Simulation summary

amorphous Ga-Zn-O with Ga:Zn = 5:1, Ga atom (bonded to 4 O; 2.52 Å from the defect) at interstitial H (charge -1; as a hydroxyl; nearest metals Ga at 2.4 Å, Ga at 2.5 Å, Ga at 2.5 Å, Ga at 2.6 Å and Zn at 2.6 Å) by HSE06 on r2SCAN geometries (remark: such values missed their lab check; a learned potential made the glass; metals trap two of the electrons; includes a lasting rearrangement of the glass) -> quadrupole coupling C_Q of ⁷¹Ga 17.6 MHz
amorphous In-Ga-O with In:Ga = 1:1, Ga atom (bonded to 4 O at 1.85 to 1.87 Å), defect-free quenched configuration #5 by LAK on r2SCAN geometries (remark: such values missed their lab check; a learned potential made the glass; the sign means little, as η is near 1) -> quadrupole coupling C_Q of ⁷¹Ga -10.4 MHz
amorphous 1:2:1 indium-gallium-zinc oxide, Ga atom (bonded to 4 O; 3.75 Å from the defect) at interstitial H (charge +1; as a hydroxyl; nearest metals In at 2.6 Å, Zn at 2.7 Å, In at 2.8 Å, Zn at 2.9 Å and In at 3.0 Å) by r2SCAN (remark: such values missed their lab check; a learned potential made the glass) -> quadrupole coupling C_Q of ⁷¹Ga 19.6 MHz, field-gradient asymmetry η 0.59
amorphous In-Ga-O with In:Ga = 1:2, Ga atom (bonded to 4 O; 3.68 Å from the defect) at an O vacancy with one H 3.4 Å away (charge +1; as H on metal; the missing O was bonded to 1 In and 3 Ga; the metals nearest to the vacant site are Ga at 1.8 Å, Ga at 2.0 Å, Ga at 2.2 Å, In at 2.7 Å and Ga at 3.3 Å) by LAK on r2SCAN geometries (remark: such values missed their lab check; a learned potential made the glass) -> quadrupole coupling C_Q of ⁷¹Ga -16.7 MHz